Task: estimate the r2SCAN with half a core hole result for an O atom (of a hydroxyl; neighbours In at 2.22 Å (which has 6 O), In at 2.25 Å (6 O), Zn at 2.32 Å (5 O); H at 0.976 Å; 0.98 Å from the defect) at interstitial H (charge +1; as a hydroxyl; nearest metals Zn at 2.3 Å, In at 2.7 Å, In at 2.7 Å, In at 2.8 Å and Zn at 3.0 Å) in a-InGaZnO₄ model prepared by cooling at 3 K/ps (1 eV smearing, energy calibration from the experimental ZnO peak position) (remark: not checked against measurements; a learned potential made the glass).
Answer: σ_peak of the O K-edge absorption (single peak) 1.42 Mb